* Li2MgZnAs2 (P-4m2, no. 115): DFT-LDA volume 17.5 Å^3/atom
* Li2PdH2 (I4/mmm, no. 139): PET-MAD-S 1.6 (machine-learned potential) formation energy -0.45 eV atom⁻¹